According to r2SCAN with HSE06 band edges, a vacant silicon site (VSi) in tetragonal CaMg3SiN4 in I4_1/a, no. 88 (remark: further charges may be stable) has a no. of unpaired e⁻ (charge +4) of 0.00, a no. of unpaired e⁻ (charge +3) of 1, a no. of unpaired e⁻ (charge +2) of 0.00, a no. of unpaired e⁻ (charge +1) of 1, a no. of unpaired e⁻ (charge -1) of 1 and a no. of unpaired e⁻ (charge -3) of 1.